According to r²SCAN, Ga1 La1 O5 Sr2 [Fmmm] has a minimum gallium–oxygen bond distance d$_{min}$ of 1.83 angstrom, a minimum lanthanum–oxygen bond distance d$_{min}$ of 2.36 angstrom and a minimum strontium–oxygen bond distance d$_{min}$ of 2.40 angstrom.